4H-SiC (P63mc), Si on C's site next to interstitial H, 4H polytype, charge 0, spin 1/2, on the hexagonal site of C, about Cs symmetry, nucleus: H with 2 Si at 1.66 to 1.84 Å, part of the defect and with the most spin by r²SCAN on HSE06 geometries (remark: this charge is never the stable one) => isotropic hyperfine constant a of the ¹H nucleus 509 MHz, axial component b of the ¹H hyperfine tensor (with A∥ = a + 2b) 3.30 MHz, net spin within the atom's Voronoi cell 0.252 electrons